Computed values

cubic BaZrO3, biaxial ε_∥ = +2%, (110) plane
functional: DFT-PBEsol
remark: doubtful
static k value: 91.4
observed: unstrained BaZrO3 (Pm-3m): static permittivity 40 (ceramic, at 7 GHz)

Cd1 Hg1 Te4 Zn2 (Cm)
functional: PET-OMat-S (machine-learned potential)
lowest ω_opt(Γ) (< 0 if imaginary): 24.33 cm^-1

Pt1 S2 (P-3m1)
functional: PBE+D3(BJ)
elastic tensor component C44: 50.62 GPa

O6 Si2 Ti1 (C222), keeping the GeSi2O6 lattice
functional: HSEsol
calculated lowest direct band-gap energy E_dir: 6.397 eV

ordered NaBr0.75Cl0.25 (Pm-3m), biaxial ε_∥ = +2%, (001) plane
functional: DFT-PBEsol
V/N: 25.7 A^3/atom

Lu1 Na1 S1 Se1 (I41md)
functional: PBE+D3
V/N: 22.3 A^3/atom

Mo1 S4 Ti1 (P-6m2)
functional: r2SCAN+rVV10
remark: doubtful
density of states N(E) averaged over approximately E_F ± 0.2 eV: 0.150 states/eV per atom

Ag1 Al1 Co1 F6 (P321)
functional: PBE+U
V/N: 12.8 A^3/atom